CuNbO3 (space group R-3)
functional: PBE
remark: doubtful
average electron effective mass: 2.40 mₑ

ferroelectric LiNbO3 (space group R3c, no. 161), [0001] axis strained by +2.4%, remaining dimensions unchanged
functional: PBE
remark: doubtful
average electron effective mass: 1.17 mₑ

Ge4SSe2Te (space group Pm, no. 6), uniaxially strained by +1.5% along [010]
functional: rev-vdW-DF2
remark: doubtful
average electron effective mass: 0.28 mₑ

GaSc5N6 (space group P-6m2, no. 187)
functional: PBE
average electron effective mass: 0.54 mₑ

ZnGeN2 (space group R3m)
functional: mBJ
remark: doubtful: the gap is so narrow that the bands may be inverted
average electron effective mass: 0.14 mₑ

HfZr3O8 (space group P-4m2, no. 115), ε_biax = +3% in the (001) plane
functional: PBEsol
average electron effective mass: 0.76 mₑ

Pb2HfTiO6 (space group Fm-3m), +2.4% uniaxial strain along [110]
functional: PBEsol
average electron effective mass: 0.29 mₑ

hexagonal La2O2S, (10-10) plane strained biaxially by +2.4%, remaining dimensions unchanged
functional: PBE
remark: doubtful
average electron effective mass: 1.07 mₑ

antifluorite K2Te
functional: WC
average electron effective mass: 0.30 mₑ

ordered chalcopyrite ZnSnP2
functional: RPBE
average electron effective mass: 0.08 mₑ

2H delafossite CuInO2, uniaxially strained by +2% along [0001]
functional: AM05
remark: doubtful: the gap is so narrow that the bands may be inverted
average electron effective mass: 0.47 mₑ

ZrTiO4 (space group P2/c, no. 13)
functional: PBE
average electron effective mass: 0.74 mₑ

InGaN2 (space group P3m1, no. 156)
functional: LAK
average electron effective mass: 0.10 mₑ

LaInScAlO6 (space group I-4, no. 82)
functional: PBE
average electron effective mass: 0.49 mₑ

ScLuO3 (space group P3m1, no. 156)
functional: PBE
average electron effective mass: 1.04 mₑ

WMoSe4 (space group P-6m2, no. 187), ε_biax = -1.2% in the (0001) plane
functional: rev-vdW-DF2
average electron effective mass: 0.51 mₑ

Mg4As2O9 (space group P-3, no. 147), 4 GPa
functional: PBE
average electron effective mass: 0.38 mₑ

HfSi5N8 (space group I-4, no. 82)
functional: GFN1-xTB (tight binding)
average electron effective mass: 4.35 mₑ

orthorhombic La2Ti2O7 (space group Cmc21, no. 36), +1.2% shear, axes [010] and [100]
functional: LDA
average electron effective mass: 1.46 mₑ

CaZrTa2O8 (space group C2, no. 5), ε_biax = -1% in the (100) plane
functional: PBEsol
average electron effective mass: 1.13 mₑ

InScAsCl (space group R3m, no. 160)
functional: r2SCAN
average electron effective mass: 1.13 mₑ

akimotoite (MgSiO3) (space group R-3, no. 148), ε_biax = -1% in the (0001) plane
functional: mBJ
average electron effective mass: 0.44 mₑ

WMoS2Se2 (space group Cm, no. 8), ε_biax = -0.75% in the (100) plane
functional: LDA
average electron effective mass: 0.60 mₑ

SrCaSn2O6 (space group P4/mmm, no. 123)
functional: PBEsol
average electron effective mass: 0.21 mₑ